Computed values

Crystal, Case, Functional, Remark, "O 1s XPS binding energy shift from the all-O average (initial-state approximation, mean of the 6 sites bonded to 3 In and 1 Zn) [eV]", "O 1s XPS binding energy shift from the all-O average (initial-state approximation, mean of the 8 sites bonded to 1 In and 2 Ga) [eV]", "Mean initial-state O 1s BE shift from the all-site mean for the 6 sites with 1 In, 2 Ga and 1 Zn nearest neighbours [eV]", "Mean initial-state O 1s BE shift from the all-site mean for the 9 sites with 1 In, 1 Ga and 1 Zn nearest neighbours [eV]", "Mean initial-state O 1s BE shift from the all-site mean for the 8 sites with 1 In, 1 Ga and 2 Zn nearest neighbours [eV]", "O 1s XPS binding energy shift from the all-O average (initial-state approximation, mean of the 5 sites bonded to 1 In and 3 Zn) [eV]"
amorphous phase of InGaZnO₄ (3 K/ps quench), "96 O atoms, quenched sample no. 7, free of defects", DFT-r2SCAN, not checked against measurements; a learned potential made the glass, -0.02, 0.18, 0.17, -0.19, 0.25, -0.05